Calculated properties

compound; space group; case; theory; remark; result
an extra Ru atom in amorphous HfO2; -; charge +4, Fermi level at mid-gap, mean over cells' lowest sites; r²SCAN; "not checked against measurements; a learned potential made the glass"; "dissolution energy relative to bulk Ru 4.41 eV; solution energy relative to a free Ru atom -1.86 eV"
Al(iPr-amd)I adsorbed on Al-terminated θ-CuAl2(001); -; iPr-amd: N,N'-diisopropylacetamidinate; rev-vdW-DF2; -; "length of the longest C-N bond within the adsorbed species 1.57 Å; Al–I bond length in the adsorbate 2.58 Å"
the reaction star-C4* → CCC* + C* on Ru(0001); -; star-C4: three bare carbon atoms around a fourth; RPBE//rev-vdW-DF2; not checked against measurements; reaction energy relative to isolated adsorbed species, without coadsorbate interactions -0.62 eV
GaCl3 on hydroxyl-covered β-Ga2O3(010), terminal OH density 5.8 nm⁻², bridging OH density 5.8 nm⁻²; -; adsorbed as the whole molecule, 0.73 per square nanometre; r2SCAN+rVV10 in VASP; "not checked against measurements; counts from the monomer, though the vapour can be largely dimers"; adsorption energy E_ads (negative = exothermic) -1.98 eV
interstitial F solute at the symmetric Σ5 (310) grain boundary with tilt axis [001] in CsCl-structure RuAl; -; 1.18 solutes per nm² of boundary; PBEsol + Landauer transport; "the same calculation in r2SCAN missed its lab check on pure metals' clean boundaries; may not be converged"; "segregation-induced change in GB specific resistance 0.010 fΩ m²; specific resistance 2.26 fΩ m²; mean electron reflection probability 74.8 %; conductance per area from the Landauer formula 0.3313 ×10¹⁵ S/m²"
F_O in a-InGaZnO4 (cooling rate 3 K/ps); -; oxygen position formerly bound to one zinc (1.97 Å) and three indium atoms (2.10, 2.27, 2.45 Å); r²SCAN; "a learned potential made the glass; not checked against measurements; one site in one model"; "O vacancy filling energy relative to ½F2 (q = 0 empty, q = +1 filled, EF at the CBM, negative if exothermic) -5.08 eV; O vacancy filling energy relative to ½F2 (q = +2 empty, q = +1 filled, EF at the CBM, negative if exothermic) -4.64 eV"
a C dangling bond (backed by three Si) near the interface of SiO2 on the polar faces of 4H-SiC; -; 0.8 Å into the 4H-SiC from interface 2, the C face, (000-1), of 4H-SiC against SiO2, total charge 0, reaction: C-H + H2O → C-OH + H2; r²SCAN; "one path at one site in one model; only H's modes are counted, with one too many at the saddle; not checked against measurements"; "ZPE correction to the forward barrier (H) -0.083 eV; ΔE_ZPE‡ (forward, D) -0.058 eV; ΔE_ZPE,rev (H) 0.060 eV; ZPE correction to the reverse activation energy (D) 0.042 eV; ZPE(final state) − ZPE(initial state), H isotope -0.143 eV; difference in zero-point energy between products and reactants, with deuterium -0.101 eV"
molybdenum (321) substrate carrying an adsorbed layer of atomic bromine; -; supercell area of 1.11 nm²; optB88-vdW//rev-vdW-DF2; -; "mean formation energy per adsorbate at 0.9 per nm², against Br2(g) -3.02 eV; mean formation energy per adsorbate at 2.7 per nm², against Br2(g) -3.08 eV; mean formation energy per adsorbate at 4.5 per nm², against Br2(g) -2.91 eV; mean formation energy per adsorbate at 5.4 per nm², against Br2(g) -2.87 eV; mean formation energy per adsorbate at 6.3 per nm², against Br2(g) -2.77 eV; mean formation energy per adsorbate at 7.2 per nm², against Br2(g) -2.67 eV"
Si substituting for Al at the coincidence interface of RuAl(110) with Ti-terminated TiN(111); -; one solute atom per 1.64 nm², matched at 13:21 surface cells, rotated by 11.3°, TiN strained by 1.7% and -1.2%; r²SCAN; "this method missed its lab check; an idealized interface, with no sites tried inside the TiN; the conductor would break within itself first"; "Rice-Wang change in work of separation per solute atom, solute on the RuAl fracture surface (negative if embrittling) 0.16 eV; shift in the work of separation per unit interface area due to segregation, for cleavage leaving the solute on RuAl 0.02 J/m^2"
interstitial O in amorphous In-Ga-Zn oxide (In:Ga:Zn = 1:3:2); -; at a site where it rests at charge 0 as a peroxide ion, with O bonded to Ga at 1.89 Å, In at 2.13 Å, and O bonded to Ga at 1.93 Å, In at 2.55 Å; HISS; "a learned potential made the glass; not checked against measurements, and a related check on crystals missed; one site in one model"; "(0/2-) level's depth below the conduction band minimum 1.64 eV; (0/2-) level relative to the valence band maximum 2.04 eV"
amorphous ternary oxide containing gallium and zinc in a mole ratio of 1 to 5; -; "Zn atom (neighbours O at 1.93, 1.99, 2.02 and 2.05 Å; nearest metal Zn at 2.96 Å; 2.33 Å from the defect) at interstitial H (charge +1; as a hydroxyl; nearest metals Zn at 2.3 Å, Zn at 2.4 Å, Zn at 2.5 Å, Zn at 2.7 Å and Zn at 2.7 Å)"; HSE06 on r2SCAN geometries; "such values missed their lab check; a learned potential made the glass; includes a lasting rearrangement of the glass"; "⁶⁷Zn quadrupole coupling C_Q (eQV_zz/h) 32.6 MHz; EFG asymmetry parameter η 0.32"
amorphous In-Ga-Zn-O (In:Ga:Zn = 4:2:3); -; "O atom (bonded to 1 In, 1 Ga and 1 Zn; to 2 In, 1 Ga and 1 Zn without the defect; 3.26 Å from the defect) at an O vacancy holding two H (charge 0; as two H on metals; the missing O was bonded to 4 In; nearest metals In at 2.1 Å, In at 2.2 Å, In at 2.6 Å, In at 2.6 Å and In at 3.3 Å)"; HSE06 on r2SCAN geometries; "such values missed their lab check; a learned potential made the glass"; oxygen-17 quadrupolar coupling C_Q 3.86 MHz
gas-phase dissociative ionization e⁻ + ZnMe(NEtMe) → Zn(NEtMe)⁺ + CH3 + 2 e⁻; -; -; r2SCAN-D4//ωB97X-D3(BJ); not checked against measurements; thermochemical threshold Eth(0 K) 10.10 eV
NO* on N/Ti-terminated TiN(100); -; -; rev-vdW-DF2; this method missed its lab check on binding energies; "ΔG of adsorption at 200 °C and a pressure of 10 Pa, harmonic adsorbate model -0.66 eV; ΔG of adsorption at 300 °C and a pressure of 10 Pa, harmonic adsorbate model -0.40 eV; ΔG of adsorption at 400 °C and a pressure of 10 Pa, harmonic adsorbate model -0.15 eV"
F-terminated α-cristobalite SiO2(101) (4.9 F nm⁻²); -; "etch step (*O)SiF3 + H(g) → *OH + SiF3(g) (H• breaking the last Si-O back bond, from the O side; once the site has reacted with 2 HF), cell area 1.63 nm²"; r2SCAN+rVV10; "not checked against measurements; a better way to the gas may need less"; desorption energy of the gas-phase product 0.55 eV
O located at the Σ5 (001) twist grain boundary of fcc Ir; -; one segregated atom for every 0.74 nm² of boundary; r²SCAN; only its sign was checked against measurements; "Rice-Wang ΔW_sep per solute, no solute migration to a better surface site after cleavage (< 0 embrittling) -2.00 eV; W_sep(segregated) − W_sep(clean), as-cleaved solute position -0.43 J/m^2"
H at an interstitial site in amorphous In-Zn oxide (In:Zn = 1:3 at. ratio); -; model 7 (153 atoms/cell); HISS; "a learned potential made the glass; the activation energy is too high, to judge by measurements"; migration energy for long-range transport measured from the global-minimum site, charge state +1 1.60 eV
borosilicate glass with a 4:15 molar ratio of boron to silicon (model composition Si30B8O72); -; reaction Si-O + H2O → Si-OH + H-O of one molecule with one Si-O bond, at one 1.63 Å bond picked for a low transition state and for a low product, with the attacked Si bonded to 4 O, and the leaving O to 1 B and 1 Si at an angle of 137° to the bond; transition-state theory on r2SCAN+rVV10; "not checked against measurements; the glass is a bond-switching model; may be several orders of magnitude too high; no tunnelling or back reaction"; "log10 of the first-order rate constant in s⁻¹ at 25 °C for a molecule adjacent to the bond 3.4; log10(r/s⁻¹) for the per-bond rate r at 25 °C and an equilibrium gas pressure of 1 bar -1.1"
oxygen vacancy (V_O) in amorphous indium gallium oxide with In:Ga = 3:1; -; mean over 6 sites with 3 In around the O site, Fermi level at the conduction band minimum, against ½O2; HSE; "a learned potential made the glass; not checked against measurements"; charged-state formation energy (q = +2) 2.79 eV
Ti(OMe)4 adsorbed on fluorinated α-Al2O3(0001), with 15.3 bridging F per nm²; -; adsorbed as the whole molecule, 0.73 per square nanometre; ωB97M-V//r2SCAN+rVV10; "not checked against measurements; counts from the monomer, though the vapour can be largely dimers"; adsorption energy E_ads (negative = exothermic) -0.59 eV
Mo2GaC MAX phase; P63/mmc; r2SCAN structure; GGA-PBEsol; -; "resistivity–mean free path product for transport along a, constant-λ approximation 7.59 ×10⁻¹⁶ Ω m²; ρ₀λ product along c (constant mean free path approximation) 15.8 ×10⁻¹⁶ Ω m²; constant-mean-free-path ρλ (harmonic mean over the three principal axes) 9.18 ×10⁻¹⁶ Ω m²"
aqueous cleavage of the Sn-O bond of Sn(OH)3-OIn(OH)2(H2O) (a cluster model of an oxide of In, Ga, Zn or Sn, such as IGZO or ITO) by HF with H3O⁺; -; 3 extra explicit H2O, [preassociated etchant] = 1 M, via initial coordination of the entering group to the metal; ωB97M-V/C-PCM//B3LYP-D4; "this method missed its lab check; the change with temperature is unreliable; the metal has fewer neighbors than in many solids, so may react far more easily than its film; the metal may hold too few waters; ωB97M-V's barriers on metals are below measured ones; forms with a further bridge, which can be much lower, were left out"; log10 of the Eyring rate constant per bond (s⁻¹) at 80 °C and 1 M preassociated etchant 6.0
Hf(NH)Br2* fragmentation step giving HfBr2* + NH* on a HfN(100) slab with an Hf/N mixed termination; -; -; rev-vdW-DF2; "this method missed its lab check; the program warned about an electronic state"; Ea from the adsorbed reactant 2.12 eV
tetragonal NbP; I41md, #109; isolated 0.67 nm thick (100) slab, at 300 K, for charge transport in the [010] direction in a slab of 4 atomic planes; PBEsol + non-self-consistent spin-orbit coupling on rescaled r2SCAN geometries; not checked against measurements; "ballistic conductance divided by width (Gb/W) 4.07 G₀/nm; G_ballistic/A 0.475 ×10¹⁵ S/m²; ratio of ballistic conductance per cross-sectional area to that of the bulk 8.15; bulk-normalized conductivity (CRTA, same τ as bulk) 4.95"